{"compound": "amorphous indium gallium zinc oxide with an atomic ratio of In:Ga:Zn = 3:2:1", "system": "Ga atom (bonded to 4 O; 3.81 Å from the defect) at an O vacancy with one H 2.9 Å away (charge -1; as H on metal; the missing O was bonded to 1 In, 1 Ga and 2 Zn; the metals nearest to the vacant site are Ga at 1.7 Å, In at 1.9 Å, Zn at 2.2 Å, Zn at 2.3 Å and In at 3.6 Å)", "method": "DFT (r2SCAN)", "remark": "not checked against measurements; a learned potential made the glass; it may ionize in a larger cell; metals trap two of the electrons, and in HSE06 such forms are almost never as stable as charge +1; without the cell's charged background, about 0.2 eV higher per unit of positive charge; with the core hole its sign may differ", "Ga 1s XPS binding energy shift (initial-state approximation) referenced to the mean of all Ga sites in the defect-free film [eV]": -0.35, "change in the atom's initial-state Ga 1s binding energy on introducing the defect [eV]": -0.11}
{"compound": "amorphous indium gallium zinc oxide with an atomic ratio of In:Ga:Zn = 1:3:6", "system": "Ga atom (bonded to 4 O; 3.97 Å from the defect) at an O vacancy with one H 2.9 Å away (charge -1; as H on metal; the missing O was bonded to 1 Ga and 2 Zn; the metals nearest to the vacant site are Ga at 1.5 Å, Zn at 1.7 Å, Zn at 1.8 Å, Zn at 2.7 Å and Ga at 3.3 Å)", "method": "DFT (r2SCAN)", "remark": "not checked against measurements; a learned potential made the glass; metals trap two of the electrons, and in HSE06 such forms are almost never as stable as charge +1; without the cell's charged background, about 0.2 eV higher per unit of positive charge; with the core hole its sign may differ", "Ga 1s XPS binding energy shift (initial-state approximation) referenced to the mean of all Ga sites in the defect-free film [eV]": 0.24, "change in the atom's initial-state Ga 1s binding energy on introducing the defect [eV]": -0.13}
{"compound": "amorphous In-Ga-O with In:Ga = 1:5", "system": "Ga atom (neighbours O at 1.85, 1.86 and 1.87 Å; H at 1.55 Å; nearest metal Ga at 3.04 Å; 1.55 Å from the defect) at an O vacancy holding one H (charge +1; as H on metal; the missing O was bonded to 3 Ga; nearest metals Ga at 1.9 Å, Ga at 2.1 Å, Ga at 2.4 Å, Ga at 3.4 Å and Ga at 3.6 Å)", "method": "DFT (r2SCAN)", "remark": "not checked against measurements; a learned potential made the glass; includes a lasting rearrangement of the glass; without the cell's charged background, about 0.2 eV higher per unit of positive charge; with the core hole its sign may differ", "Ga 1s XPS binding energy shift (initial-state approximation) referenced to the mean of all Ga sites in the defect-free film [eV]": -0.26, "change in the atom's initial-state Ga 1s binding energy on introducing the defect [eV]": -0.16}
{"compound": "amorphous indium gallium zinc oxide with an atomic ratio of In:Ga:Zn = 1:4:1", "system": "Ga atom (neighbours O at 1.82, 1.86, 1.91 and 1.94 Å; nearest metal Ga at 3.03 Å; 3.27 Å from the defect) at interstitial H (charge +1; as a hydroxyl; nearest metals Ga at 2.4 Å, Ga at 2.4 Å, Ga at 2.8 Å, Zn at 2.9 Å and Ga at 3.0 Å)", "method": "DFT (r2SCAN)", "remark": "not checked against measurements; a learned potential made the glass; without the cell's charged background, about 0.2 eV higher per unit of positive charge; with the core hole its sign may differ", "Ga 1s XPS binding energy shift (initial-state approximation) referenced to the mean of all Ga sites in the defect-free film [eV]": 0.68, "change in the atom's initial-state Ga 1s binding energy on introducing the defect [eV]": 0.20}
{"compound": "amorphous In-Ga-O with In:Ga = 1:2", "system": "Ga atom (bonded to 4 O; 1.78 Å from the defect) at an O vacancy with one H 3.4 Å away (charge +1; as H on metal; the missing O was bonded to 1 In and 3 Ga; the metals nearest to the vacant site are Ga at 1.8 Å, Ga at 2.0 Å, Ga at 2.2 Å, In at 2.7 Å and Ga at 3.3 Å)", "method": "DFT (r2SCAN)", "remark": "not checked against measurements; a learned potential made the glass; without the cell's charged background, about 0.2 eV higher per unit of positive charge; with the core hole its sign may differ", "Ga 1s XPS binding energy shift (initial-state approximation) referenced to the mean of all Ga sites in the defect-free film [eV]": -0.13, "change in the atom's initial-state Ga 1s binding energy on introducing the defect [eV]": 0.20}
{"compound": "amorphous Ga-Zn-O with Ga:Zn = 2:1", "system": "Ga atom (bonded to 4 O; 2.88 Å from the defect) at interstitial H (charge -1; as H on metal; nearest metals Ga at 1.5 Å, Zn at 2.4 Å, Ga at 2.5 Å, Ga at 2.9 Å and Ga at 3.3 Å)", "method": "DFT (r2SCAN)", "remark": "not checked against measurements; a learned potential made the glass; usually not the lowest form at this charge; without the cell's charged background, about 0.2 eV higher per unit of positive charge; with the core hole its sign may differ", "Ga 1s XPS binding energy shift (initial-state approximation) referenced to the mean of all Ga sites in the defect-free film [eV]": -0.49, "change in the atom's initial-state Ga 1s binding energy on introducing the defect [eV]": -0.57}
{"compound": "amorphous InGaZnO₄ quenched at 3 K/ps", "system": "Ga atom (bonded to 4 O; 3.28 Å from the defect) at an O vacancy holding one H (charge -1; as H on metal; the missing O was bonded to 1 In, 1 Ga and 1 Zn; nearest metals Zn at 1.7 Å, In at 2.0 Å, Ga at 2.6 Å, Ga at 3.4 Å and Ga at 3.6 Å)", "method": "DFT (r2SCAN)", "remark": "not checked against measurements; a learned potential made the glass; metals trap two of the electrons, and in HSE06 such forms are almost never as stable as charge +1; without the cell's charged background, about 0.2 eV higher per unit of positive charge; with the core hole its sign may differ", "Ga 1s XPS binding energy shift (initial-state approximation) referenced to the mean of all Ga sites in the defect-free film [eV]": -0.12, "change in the atom's initial-state Ga 1s binding energy on introducing the defect [eV]": -0.02}
{"compound": "amorphous Ga-Zn-O with Ga:Zn = 5:1", "system": "Ga atom (bonded to 4 O; 2.52 Å from the defect) at interstitial H (charge -1; as a hydroxyl; nearest metals Ga at 2.4 Å, Ga at 2.5 Å, Ga at 2.5 Å, Ga at 2.7 Å and Ga at 2.9 Å)", "method": "DFT (r2SCAN)", "remark": "not checked against measurements; a learned potential made the glass; metals trap two of the electrons; includes a lasting rearrangement of the glass; without the cell's charged background, about 0.2 eV higher per unit of positive charge; with the core hole its sign may differ", "Ga 1s XPS binding energy shift (initial-state approximation) referenced to the mean of all Ga sites in the defect-free film [eV]": 0.25, "change in the atom's initial-state Ga 1s binding energy on introducing the defect [eV]": 0.04}
{"compound": "amorphous indium gallium zinc oxide with an atomic ratio of In:Ga:Zn = 1:2:1", "system": "Ga atom (bonded to 4 O; 3.15 Å from the defect) at interstitial H (charge +1; as a hydroxyl; nearest metals Ga at 2.3 Å, Ga at 2.6 Å, In at 2.7 Å, Ga at 2.8 Å and In at 3.0 Å)", "method": "DFT (r2SCAN)", "remark": "not checked against measurements; a learned potential made the glass; without the cell's charged background, about 0.2 eV higher per unit of positive charge; with the core hole its sign may differ", "Ga 1s XPS binding energy shift (initial-state approximation) referenced to the mean of all Ga sites in the defect-free film [eV]": -0.11, "change in the atom's initial-state Ga 1s binding energy on introducing the defect [eV]": 0.19}
{"compound": "amorphous In-Ga-O with In:Ga = 2:1", "system": "Ga atom (bonded to 5 O; 3.58 Å from the defect) at interstitial H (charge -1; as H on metal; nearest metals In at 1.9 Å, In at 2.3 Å, Ga at 3.0 Å, Ga at 3.1 Å and In at 3.2 Å)", "method": "DFT (r2SCAN)", "remark": "not checked against measurements; a learned potential made the glass; usually not the lowest form at this charge; without the cell's charged background, about 0.2 eV higher per unit of positive charge; with the core hole its sign may differ", "Ga 1s XPS binding energy shift (initial-state approximation) referenced to the mean of all Ga sites in the defect-free film [eV]": -0.49, "change in the atom's initial-state Ga 1s binding energy on introducing the defect [eV]": -0.15}
{"compound": "amorphous Ga-Zn-O with Ga:Zn = 1:1", "system": "Ga atom (neighbours O at 1.82, 1.93 and 1.94 Å; H at 1.54 Å; nearest metal Zn at 3.09 Å; 1.54 Å from the defect) at an O vacancy holding one H (charge +1; as H on metal; the missing O was bonded to 2 Ga and 1 Zn; nearest metals Ga at 1.8 Å, Ga at 2.7 Å, Zn at 3.0 Å, Zn at 3.5 Å and Ga at 3.6 Å)", "method": "DFT (r2SCAN)", "remark": "not checked against measurements; a learned potential made the glass; without the cell's charged background, about 0.2 eV higher per unit of positive charge; with the core hole its sign may differ", "Ga 1s XPS binding energy shift (initial-state approximation) referenced to the mean of all Ga sites in the defect-free film [eV]": 0.56, "change in the atom's initial-state Ga 1s binding energy on introducing the defect [eV]": 0.18}
{"compound": "amorphous In-Ga-O with In:Ga = 1:1", "system": "Ga atom (bonded to 4 O; 3.51 Å from the defect) at an O vacancy holding two H (charge +2; as one H on metal and a hydroxyl; the missing O was bonded to 3 Ga; nearest metals Ga at 1.9 Å, Ga at 2.0 Å, Ga at 2.4 Å, In at 3.3 Å and Ga at 3.3 Å)", "method": "DFT (r2SCAN)", "remark": "not checked against measurements; a learned potential made the glass; without the cell's charged background, about 0.2 eV higher per unit of positive charge; with the core hole its sign may differ", "Ga 1s XPS binding energy shift (initial-state approximation) referenced to the mean of all Ga sites in the defect-free film [eV]": 0.23, "change in the atom's initial-state Ga 1s binding energy on introducing the defect [eV]": -0.09}